Crystal, Space group, System, Functional, Remark, Specific surface energy [J/m2]
CoNi4Cu5, C2/m, "(100) surface, 18.6 Å film", DFT-PBEsol, -, 2.30
WPt3Cu2, P4/mmm, "(110) surface, 3.9 Å film", MS-PBEl, doubtful: it includes the strain energy of another functional's geometry, 2.32
CaZnGe, "P-62m, no. 189", "(10-10) surface plane, 11.9 Å thick film", DFT-HSE06, doubtful: it includes the strain energy of another functional's geometry, 1.08
CdHgZnTe3, "P3m1, no. 156", "(11-20) surface plane, 4.5 Å thick film", DFT (LDA), doubtful: it includes the strain energy of another functional's geometry, 0.26
BeCd4SSe4, "R3m, no. 160", "(11-20) surface plane, 6.2 Å thick film", DFT-HSE06, -, 0.28
stannite Cu2CdSiTe4, "I-42m, no. 121", "(100) surface plane, 9.1 Å thick film", DFT-r2SCAN, doubtful: it includes the strain energy of another functional's geometry, 0.67
LaPd4In2, "I4/mmm, no. 139", "(101) surface plane, 8.7 Å thick film", r2SCAN+SOC, -, 1.10
TiWO3, "C2/m, no. 12", "(001) surface plane, 13.3 Å thick film", r2SCAN+D3(BJ), -, 1.37